Simulation summary

| crystal | space group | theory | result |
|---|---|---|---|
| Ag2In3Ga9 intermetallic | Immm | r2SCAN | N(E_F) 0.33 per eV per atom |
| rubidium copper mercury selenide (RbCuHgSe2) | P2/c | r2SCAN+rVV10 | Rb 4p electron count per atom (filled states) 6.0; occupied Rb 4p band center relative to the valence band maximum -11.14 eV; Cu 3d electron count per atom (filled states) 9.8; occupied Cu 3d band center relative to the valence band maximum -1.66 eV; Hg 5d electron count per atom (filled states) 10; occupied Hg 5d band center relative to the valence band maximum -6.85 eV |